Simulation summary

- Mn-on-Al substitutional defect at a CsCl-type RuAl Σ5 (210)[001] symmetric tilt CSL boundary, solute coverage of 0.84 nm⁻²: DFT-r2SCAN (remark: not checked against measurements) segregation energy from the same sort of site in bulk RuAl (negative if bound) (most stable site) -0.06 eV